First-principles data

Crystal; Symmetry; System; Functional; Result
tetragonal IrRh; P4/mmm; -2.25% biaxial strain in the (001) plane; r2SCAN meta-GGA; "D(E) averaged from about 0.2 eV below to about 0.2 eV above E_F 1.044 states/eV per atom; Fermi velocity averaged over the Fermi surface 6.429 10⁵ m/s; ΔE vs. the undeformed cell 28.40 meV/atom; average in-plane stress (tensile positive) -14.75 GPa"
B4 MgS; -; started as Cmc21; B3LYP; theoretical direct gap E_g,dir 4.993 eV